Computed values

Calculations on In₂GaSbAs₂ (space group Imm2) with DFT (LDA) yield an energy of formation of -0.2 eV per atom. With MACE-MPA-0 (machine-learned potential), we obtain for Ag₅In₃Sb₄ (space group Pmm2) an energy of formation of 0.1 eV per atom. With DFT-PBE, we obtain for Cd₂HgS₃ (space group P3m1) (remark: doubtful: it includes the strain energy of another functional's geometry) an energy of formation of -0.4 eV per atom. Calculations on ordered In₀.₂Al₀.₈N (space group R-3m) with AM05 yield an energy of formation of -1.0 eV per atom. Calculations on ordered Mg₀.₅Cd₀.₅PbO₂ (space group Pm) with r2SCAN+rVV10 (remark: doubtful: it includes the strain energy of another functional's geometry) yield an energy of formation of -1.6 eV per atom. Calculations on ordered GaP₀.₆As₀.₄ (space group R3m) with PBEsol+D3(BJ) yield an energy of formation of -0.3 eV per atom. Calculations on ordered Ba₀.₅Sr₀.₅ZrO₃ (space group I-42m) with DFT (LDA) (remark: doubtful: it includes the strain energy of another functional's geometry) yield an energy of formation of -3.7 eV per atom. Calculations on BaCu₃Ga₄ (space group P4/mmm) with PET-OMat-S (machine-learned potential) yield an energy of formation of -0.2 eV per atom. With DFT-PBEsol, we obtain for WMoN3F3 (space group Cm) an energy of formation of -1.1 eV per atom. Calculations on TiSnS₂Se₂ (space group P3m1) with DFT-PBE (remark: doubtful: it includes the strain energy of another functional's geometry) yield an energy of formation of -0.7 eV per atom. Calculations on Y₃CF₅ (space group P-62m) with DFT-PBE (remark: doubtful: it includes the strain energy of another functional's geometry) yield an energy of formation of -2.9 eV per atom. With DFT-PBEsol, we obtain for ordered Mo₀.₅W₀.₅Ge (space group P2₁) an energy of formation of -0.1 eV per atom. With PBEsol+D3(BJ), we obtain for zinc germanium nitride (ZnGeN₂) (space group R3m) (remark: doubtful: it includes the strain energy of another functional's geometry) an energy of formation of -0.4 eV per atom. Calculations on SnSi₂ (space group P6/mmm) with PET-OMAD-S (machine-learned potential) yield an energy of formation of 0.3 eV per atom. Calculations on PdGe₂ (space group I4/mcm) with DFT-PBEsol yield an energy of formation of -0.2 eV per atom. With PET-OMAD-S (machine-learned potential), we obtain for HfSi₄C₅ (space group P3m1) an energy of formation of -0.1 eV per atom. With DFT (LDA), we obtain for Ga₃NSb₂ (space group P3m1) an energy of formation of 0.1 eV per atom. Calculations on TlSr₂AsCl₂ (space group P-6m2) with DFT-PBEsol yield an energy of formation of -1.4 eV per atom. With r2SCAN+D3(BJ), we obtain for Al₃B₅P₈ (space group P3m1) an energy of formation of 0.0 eV per atom. With DFT-PBE, we obtain for CaAl₂PbO₆ (space group P4/mmm) an energy of formation of -2.2 eV per atom. Calculations on EuPd₂Sb₂ (space group P4/nmm) with PBE+U yield an energy of formation of -0.8 eV per atom. Calculations on LiAsNF (space group R3m) with PET-MAD-S 1.6+D3(BJ) (machine-learned potential) yield an energy of formation of -1.3 eV per atom. Calculations on Mg₃GeO₄ (space group Cm) with rev-vdW-DF2 yield an energy of formation of -2.4 eV per atom. Calculations on SrCo2Si2O8 (space group C2) with PBE+U yield an energy of formation of -2.5 eV per atom.